Calculated properties

compound & space group & case & theory & remark & result \\
\hline
BiSbTe$_{3}$ & - & neutral Sb monovacancy (V$_{\mathrm{Sb}}$) in a sheet, 20-atom supercell & PBEsol & doubtful: the cell, or its vacuum, may be too small for this result & vertical distance between the top and bottom atoms 7.652 Å; average displacement of first-nearest-neighbor atoms away from the defect site 0.166 Å; greatest distance moved by any host atom 0.820 Å \\
GeSSe & - & neutral S-on-Se antisite defect (S$_{\mathrm{Se}}$) in a sheet, 36-atom supercell & PBE & - & vertical distance between the top and bottom atoms 2.935 Å; average displacement of first-nearest-neighbor atoms away from the defect site -0.018 Å; greatest distance moved by any host atom 0.037 Å \\
W2MoS3Se3 & - & P substituting for Se (site 3 of 3) in a sheet, 16.7% P & PBEsol & - & vertical distance between the top and bottom atoms 3.466 Å; average bond length at the dopant site (3 nearest neighbors) 2.414 Å; relative variation of the area per atom 0.172 % \\
cadmium(II) chloride & #115 & atomically thin sheet, 2L & r²SCAN+D3(BJ) & doubtful: the cell may not be fully relaxed & vertical distance between the top and bottom atoms 8.293 Å; average layer-to-layer distance 5.345 Å \\
Bi$_{3}$SbSe$_{6}$ & - & neutral Bi-on-Se antisite defect (Bi$_{\mathrm{Se}}$) (site 6 of 6) in a sheet, 20-atom supercell & LDA & - & vertical distance between the top and bottom atoms 7.330 Å; average displacement of first-nearest-neighbor atoms away from the defect site -0.039 Å; greatest distance moved by any host atom 0.107 Å \\
HfSeTe & - & neutral Te monovacancy (V$_{\mathrm{Te}}$) in a sheet, with +2% equibiaxial in-plane strain applied to a 36-atom cell & PBEsol & - & vertical distance between the top and bottom atoms 3.489 Å; average displacement of first-nearest-neighbor atoms away from the defect site 0.378 Å; greatest distance moved by any host atom 0.389 Å \\
BiSb$_{3}$Te$_{6}$ & - & neutral Te-on-Sb antisite defect (Te$_{\mathrm{Sb}}$) (site 1 of 3) in a sheet, 20-atom supercell & LDA & - & vertical distance between the top and bottom atoms 7.400 Å; average displacement of first-nearest-neighbor atoms away from the defect site 0.078 Å; greatest distance moved by any host atom 0.325 Å \\
Si2AsP & - & neutral P-on-As antisite (site 2 of 3) in a sheet, 36-atom cell & PBE & - & vertical distance between the top and bottom atoms 4.778 Å; average displacement of first-nearest-neighbor atoms away from the defect site -0.023 Å; greatest distance moved by any host atom 0.048 Å \\
MoS2 & - & Cl substituting for S in a sheet, 12.5% Cl & r²SCAN & - & vertical distance between the top and bottom atoms 3.250 Å; average bond length at the dopant site (3 nearest neighbors) 2.545 Å; relative variation of the area per atom 1.581 % \\
HfSSe & - & neutral Hf monovacancy (V$_{\mathrm{Hf}}$) in a sheet, 36-atom supercell & PBEsol & - & vertical distance between the top and bottom atoms 3.131 Å; average displacement of first-nearest-neighbor atoms away from the defect site 0.124 Å; greatest distance moved by any host atom 0.278 Å \\
Sb$_{2}$SeTe$_{2}$ & - & neutral Sb monovacancy (V$_{\mathrm{Sb}}$) (next to 3 Se and 3 Te) in a sheet, 35-atom supercell & PBEsol & - & vertical distance between the top and bottom atoms 7.295 Å; average displacement of first-nearest-neighbor atoms away from the defect site 0.111 Å; greatest distance moved by any host atom 0.301 Å \\
HfTiTe$_{4}$ & - & neutral Te monovacancy (V$_{\mathrm{Te}}$) (next to 2 Hf and 1 Ti) in a sheet, 36-atom supercell & PBEsol & - & vertical distance between the top and bottom atoms 3.759 Å; average displacement of first-nearest-neighbor atoms away from the defect site 0.377 Å; greatest distance moved by any host atom 0.408 Å \\
Sb2Te3 & - & P substituting for Te (3-fold site) in a sheet, 8.33% P & PBE & - & vertical distance between the top and bottom atoms 7.516 Å; average bond length at the dopant site (3 nearest neighbors) 2.654 Å; relative variation of the area per atom -2.989 % \\
WSSe & - & neutral S monovacancy (V$_{\mathrm{S}}$) in a sheet, 36-atom supercell & PBE & - & vertical distance between the top and bottom atoms 3.373 Å; average displacement of first-nearest-neighbor atoms away from the defect site -0.025 Å; greatest distance moved by any host atom 0.096 Å \\
PdNb$_{2}$S$_{6}$ & - & neutral Nb monovacancy (V$_{\mathrm{Nb}}$) in a sheet, 27-atom supercell & r²SCAN & - & vertical distance between the top and bottom atoms 3.776 Å; average displacement of first-nearest-neighbor atoms away from the defect site 0.040 Å; greatest distance moved by any host atom 1.603 Å \\
arsenic(III) sulfide & - & neutral S monovacancy (V$_{\mathrm{S}}$) (site 1 of 2) in a sheet, 30-atom supercell & PBEsol & - & vertical distance between the top and bottom atoms 2.755 Å; average displacement of first-nearest-neighbor atoms away from the defect site 0.013 Å; greatest distance moved by any host atom 0.231 Å \\
HfZrSnSe6 & - & neutral Hf-on-Zr antisite in a sheet, 36-atom cell & PBEsol & - & vertical distance between the top and bottom atoms 3.168 Å; average displacement of first-nearest-neighbor atoms away from the defect site -0.018 Å; greatest distance moved by any host atom 0.019 Å \\
WSeTe & - & neutral W vacancy in a sheet, 36-atom cell & PBEsol & - & vertical distance between the top and bottom atoms 3.541 Å; average displacement of first-nearest-neighbor atoms away from the defect site -0.055 Å; greatest distance moved by any host atom 0.092 Å \\
Sc$_{2}$Se$_{2}$Te & - & neutral Se monovacancy (V$_{\mathrm{Se}}$) (6-fold site) in a sheet, 35-atom supercell & PBE & - & vertical distance between the top and bottom atoms 6.479 Å; average displacement of first-nearest-neighbor atoms away from the defect site 0.047 Å; greatest distance moved by any host atom 0.079 Å \\
Bi2Te3 & - & Si substituting for Bi in a sheet, 12.5% Si & PBEsol & - & vertical distance between the top and bottom atoms 7.579 Å; average bond length at the dopant site (6 nearest neighbors) 2.851 Å; relative variation of the area per atom -2.262 % \\
tungsten disulphide & - & neutral W-on-S antisite defect (W$_{\mathrm{S}}$) in a sheet, 36-atom supercell & LDA & - & vertical distance between the top and bottom atoms 3.471 Å; average displacement of first-nearest-neighbor atoms away from the defect site 0.022 Å; greatest distance moved by any host atom 0.115 Å \\